First-principles data

| Compound | Case | Theory | Potential energy over the perfect crystal's (at 2.48 fs) [eV] | Potential energy over the perfect crystal's (at 3.97 fs) [eV] | Potential energy over the perfect crystal's (at 5.49 fs) [eV] | Potential energy over the perfect crystal's (at 8.14 fs) [eV] | Potential energy over the perfect crystal's (at 12.19 fs) [eV] | Potential energy over the perfect crystal's (at 18.66 fs) [eV] |
|---|---|---|---|---|---|---|---|---|
| HfO2 | recoiling O atom, monoclinic baddeleyite structure, axes a < b < c, β = 99°, bonded to 4 Hf, 192-atom cell at 0 K, kicked about 3° off [100], 61° from pointing at a bonded neighbour, on a line that passes 1.1 Å from the O atom 2.8 Å ahead, one trajectory after a recoil of 42.8 eV | r2SCAN molecular dynamics | 1.47 | 3.41 | 6.16 | 11.30 | 13.95 | 16.92 |